Simulation summary

| Formula | Space group | Theory | Calculated energy band gap [eV] |
|---|---|---|---|
| Tl2ZnSiO4 | R3 | HSE | 3.36 |